CuAu-I ordered In₀.₅Ga₀.₅As [P-4m2], iridium incorporated on the gallium sublattice, alloy with ordered site occupancies, energetically preferred defect structure taken separately for each charge by HSE06 hybrid DFT (remark: not checked against measurements) => lowest principal value of the force dipole tensor at defect charge q = +1, Fermi level at the top of the valence band (positive when it dilates the crystal) -4.4 eV, intermediate principal value of the elastic dipole tensor (positive = expansive) for charge state +1, Fermi level at the VBM -2.5 eV, largest principal value of the elastic dipole tensor in charge state +1 with the Fermi level at the VBM (positive for lattice expansion) 3.5 eV
α-gallium nitride, silicon incorporated on the gallium sublattice complexed with zinc incorporated on the gallium sublattice, most stable geometry for each charge state by r2SCAN meta-GGA (remark: not checked against measurements) => lowest principal elastic dipole moment at charge 0 (positive sign: defect expands the lattice) -5.3 eV, intermediate principal elastic dipole component, charge 0 (sign convention: positive = expansive) -5.1 eV, largest principal value of the elastic dipole tensor in charge state 0 (positive for lattice expansion) -4.2 eV
ZrSiO₄ (zirconium silicate) [I4₁/amd], interstitial gold atom, in the energetically most favorable arrangement on its migration route by r2SCAN meta-GGA (remark: a rival form or path lies close; not checked against measurements) => lowest principal value of the force dipole tensor at defect charge q = -1, Fermi level at the top of the valence band (positive when it dilates the crystal) 16.0 eV, intermediate principal value of the elastic dipole tensor (positive = expansive) for charge state -1, Fermi level at the VBM 22.0 eV, largest principal value of the elastic dipole tensor in charge state -1 with the Fermi level at the VBM (positive for lattice expansion) 25.4 eV
zinc-blende indium phosphide [F-43m], yttrium incorporated on the indium sublattice complexed with a missing indium atom, in the energetically most favorable arrangement on its migration route by HSE06 hybrid DFT (remark: a rival form or path lies close; the same calculation in r2SCAN missed its lab check) => lowest principal value of the force dipole tensor at defect charge q = -3, Fermi level at the top of the valence band (positive when it dilates the crystal) -5.2 eV, intermediate principal value of the elastic dipole tensor (positive = expansive) for charge state -3, Fermi level at the VBM -3.2 eV, largest principal value of the elastic dipole tensor in charge state -3 with the Fermi level at the VBM (positive for lattice expansion) -3.0 eV
α-alumina [R-3c], carbon incorporated on the oxygen sublattice complexed with gallium incorporated on the aluminum sublattice, most stable geometry for each charge state by r2SCAN meta-GGA (remark: the supercell may bias an open shell's anisotropy; not checked against measurements) => lowest principal value of the force dipole tensor at defect charge q = -1, Fermi level at the top of the valence band (positive when it dilates the crystal) 7.1 eV, intermediate principal value of the elastic dipole tensor (positive = expansive) for charge state -1, Fermi level at the VBM 18.6 eV, largest principal value of the elastic dipole tensor in charge state -1 with the Fermi level at the VBM (positive for lattice expansion) 20.7 eV
MgO [Fm-3m], S on O's site next to a vacancy of O, in the lowest form on its migration path by r2SCAN meta-GGA (remark: a rival form or path lies close; not checked against measurements) => lowest principal elastic dipole moment at charge 0 (positive sign: defect expands the lattice) 18.8 eV, intermediate principal elastic dipole component, charge 0 (sign convention: positive = expansive) 20.0 eV, largest principal value of the elastic dipole tensor in charge state 0 (positive for lattice expansion) 20.6 eV
diamond cubic silicon [Fd-3m], substitutional gold impurity complexed with a substitutional carbon impurity, most stable geometry for each charge state by HSE06 hybrid DFT => lowest principal elastic dipole moment at charge 0 (positive sign: defect expands the lattice) -22.9 eV, intermediate principal elastic dipole component, charge 0 (sign convention: positive = expansive) -15.1 eV, largest principal value of the elastic dipole tensor in charge state 0 (positive for lattice expansion) -2.6 eV
4H-silicon carbide [P6₃mc], silicon-on-carbon antisite complexed with a silicon-on-carbon antisite, most stable geometry for each charge state by r2SCAN meta-GGA (remark: not checked against measurements) => lowest principal elastic dipole moment at charge 0 (positive sign: defect expands the lattice) 40.2 eV, intermediate principal elastic dipole component, charge 0 (sign convention: positive = expansive) 45.6 eV, largest principal value of the elastic dipole tensor in charge state 0 (positive for lattice expansion) 46.7 eV
w-aluminum nitride, sulfur incorporated on the nitrogen sublattice complexed with titanium incorporated on the aluminum sublattice, most stable geometry for each charge state by DD-r2SCAN (remark: not checked against measurements) => lowest principal value of the force dipole tensor at defect charge q = +1, Fermi level at the top of the valence band (positive when it dilates the crystal) 20.8 eV, intermediate principal value of the elastic dipole tensor (positive = expansive) for charge state +1, Fermi level at the VBM 22.2 eV, largest principal value of the elastic dipole tensor in charge state +1 with the Fermi level at the VBM (positive for lattice expansion) 22.9 eV
baddeleyite-type hafnium oxide, lanthanum incorporated on the hafnium sublattice complexed with an interstitial fluorine atom, most stable geometry for each charge state by HSE06 hybrid DFT (remark: not checked against measurements) => lowest principal value of the force dipole tensor at defect charge q = -2, Fermi level at the top of the valence band (positive when it dilates the crystal) 17.6 eV, intermediate principal value of the elastic dipole tensor (positive = expansive) for charge state -2, Fermi level at the VBM 20.6 eV, largest principal value of the elastic dipole tensor in charge state -2 with the Fermi level at the VBM (positive for lattice expansion) 28.7 eV
cubic Y2O3 [Ia-3], Si on Y's site next to interstitial O, in its lowest form at each charge by DD-r2SCAN (remark: the pair may not be bound; not checked against measurements) => lowest principal value of the force dipole tensor at defect charge q = -3, Fermi level at the top of the valence band (positive when it dilates the crystal) 2.9 eV, intermediate principal value of the elastic dipole tensor (positive = expansive) for charge state -3, Fermi level at the VBM 6.8 eV, largest principal value of the elastic dipole tensor in charge state -3 with the Fermi level at the VBM (positive for lattice expansion) 18.7 eV
rhombohedral perovskite lanthanum aluminate, chromium incorporated on the aluminum sublattice, most stable geometry for each charge state by DD-r2SCAN (remark: rough, as the host's stress is far from linear; the supercell may bias an open shell's anisotropy; not checked against measurements) => lowest principal elastic dipole moment at charge 0 (positive sign: defect expands the lattice) 5.3 eV, intermediate principal elastic dipole component, charge 0 (sign convention: positive = expansive) 6.4 eV, largest principal value of the elastic dipole tensor in charge state 0 (positive for lattice expansion) 6.4 eV